First-principles data

[DD-PBE0 on HSE06 geometries] alpha-quartz SiO2, Y replacing Si (Y_Si), charge +1, spin 1, about C1 symmetry, nucleus: Si with 4 O at 1.60 to 1.66 Å, 1.66 Å from the atom with the most spin (remark: a lower, rearranged state exists; the isotropic part lacks core polarization): isotropic ²⁹Si hyperfine parameter A_iso = 19.7 MHz, axial component b of the ²⁹Si hyperfine tensor (A∥ = a + 2b) = 0.57 MHz